Simulation summary

* AlTaO<sub>4</sub> (space group I-4m2, no. 119), biaxially strained by -3% in the (001) plane, cell otherwise fixed: GGA-PBE lowest optical phonon frequency at Γ (imaginary shown as negative) 161.2 cm^-1, orientationally averaged electronic relative permittivity ε<sub>r</sub>,∞ 4.403, n<sub>avg</sub> (long-wavelength limit, mean over directions) 2.098, double refraction (n<sub>e</sub> − n<sub>o</sub>) 0.021
* Al3AsSb2 (space group Imm2), +2.4% biaxial strain in the (001) plane: PET-OMat-S (machine-learned potential) ΔE vs. the undeformed cell 8.156 meV/atom, mean in-plane stress σ<sub>∥</sub> (positive = tensile) 1.887 GPa
* GeSi<sub>4</sub>C<sub>4</sub>Sn (space group P3m1, no. 156), biaxially strained by +1.5% in the (0001) plane, cell otherwise fixed: rev-vdW-DF2 ΔE vs. the undeformed cell 7.577 meV/atom, mean in-plane stress σ<sub>∥</sub> (positive = tensile) 5.883 GPa
* La<sub>2</sub>CdPb (space group Amm2, no. 38): PET-OMAD-S (machine-learned potential) bulk modulus B<sub>0</sub> 45 GPa